At the DFT-r2SCAN level, Ta4NbRu3 in P4/mmm shows a mean interband ε2 from 800 to 2500 nm of 41.
At the DFT-r2SCAN level, V4Mo in R-3m shows a mean interband ε2 from 800 to 2500 nm of 43.
At the r2SCAN+rVV10 level, intermetallic SrYBi in No. 139 shows a mean interband ε2 from 800 to 2500 nm of 7.4.
According to DFT-r2SCAN, intermetallic LaCoAl6 in No. 123 has a mean interband ε2 from 800 to 2500 nm of 32.
According to DFT-r2SCAN, intermetallic LuAg2 in No. 139 has a mean interband ε2 from 800 to 2500 nm of 14.
According to DFT-r2SCAN, intermetallic RuPt in No. 59 has a mean interband ε2 from 800 to 2500 nm of 108.
According to DFT-r2SCAN, Hf3TaC2As2 in P3m1 has a mean interband ε2 from 800 to 2500 nm of 24.
According to DFT-r2SCAN, ZrTiPt6 in P4/mmm has a mean interband ε2 from 800 to 2500 nm of 25.
At the DFT-r2SCAN level, intermetallic La2PdPt in No. 11 shows a mean interband ε2 from 800 to 2500 nm of 18.
At the DFT-r2SCAN level, RhGa4Al in I4/mcm shows a mean interband ε2 from 800 to 2500 nm of 34.
According to DFT-r2SCAN, intermetallic Fe2Co2Pt3 in No. 65 has a mean interband ε2 from 800 to 2500 nm of 40.
At the r2SCAN+rVV10 level, Sm3TiSb5 (samarium titanium antimonide) in No. 193 shows a mean interband ε2 from 800 to 2500 nm of 25.
At the DFT-r2SCAN level, intermetallic ZrCu2Al5 in No. 139 shows a mean interband ε2 from 800 to 2500 nm of 28.
At the DFT-r2SCAN level, intermetallic MnFe2Ir in No. 123 shows a mean interband ε2 from 800 to 2500 nm of 34.
According to DFT-r2SCAN, La2IrB10 (lanthanum iridium boride) in No. 55 has a mean interband ε2 from 800 to 2500 nm of 9.8.
According to DFT-r2SCAN, Ti3TaN2 (titanium tantalum nitride) in No. 63 has a mean interband ε2 from 800 to 2500 nm of 26.